DFT results

NbV3Rh4In2 (Amm2) was studied in HISS, where its energy of mixing from V2Rh2In and Nb2Rh2In in the I4/mmm structure equals 19.16 meV/atom.

Within r2SCAN, Nb3VRh4In2 (Amm2) is found to have an energy of mixing from V2Rh2In and Nb2Rh2In in the I4/mmm structure of 21.21 meV/atom.

NbVRh2In (I4mm) was studied in HISS, where its energy of mixing from V2Rh2In and Nb2Rh2In in the I4/mmm structure equals 8.674 meV/atom.